Computed values

| Crystal | System | Functional | Remark | Thermochemical threshold Eth(0 K) [eV] |
|---|---|---|---|---|
| the gas-phase dissociative electron attachment e⁻ + P(O)H → PO + H⁻ | - | PBE0-D3(BJ)//ωB97X-D3(BJ) | not checked against measurements | 2.10 |
| loss of O⁻ from ScOCl on gas-phase electron attachment to leave neutral ScCl | - | PBE0-D3(BJ)//ωB97X-D3(BJ) | not checked against measurements; a ground state's spin is unsure | 5.58 |
| the gas-phase dissociative ionization e⁻ + CH2NHMe → CH3NHCH + H⁺ + 2 e⁻ | parent molecule: methylaminomethyl radical | B2GP-PLYP-D3(BJ)//ωB97X-D3(BJ) | not checked against measurements | 16.59 |
| gas-phase dissociative electron attachment e⁻ + SnH2Ph → SnH2⁻ + Ph | - | r2SCAN-D4//ωB97X-D3(BJ) | not checked against measurements | 0.77 |
| gas-phase dissociative electron attachment e⁻ + CoCp(CO)(NH3) → CoCp(NH3)⁻ (as loosely held pieces) + CO | - | ωB97M-V//ωB97X-D3(BJ) | not checked against measurements; a ground state's spin is unsure; a structure keeps a stray imaginary mode | 1.49 |
| dissociative attachment of a free electron to SbFCl2 (gas phase, products SbFCl⁻ and Cl) | - | PBE0-D3(BJ)//ωB97X-D3(BJ) | not checked against measurements; a ground state's spin is unsure | 1.90 |
| ionizing electron–LaCl2(NCO) collision producing LaCl2 + NCO⁺ + 2e in the gas phase | - | CCSD(T)//ωB97X-D3(BJ) | not checked against measurements | 16.95 |
| ionizing electron–Rh(C2H4)2 collision producing Rh(C2H4) + C2H4⁺ + 2e in the gas phase | - | B2GP-PLYP-D3(BJ)//ωB97X-D3(BJ) | not checked against measurements | 11.82 |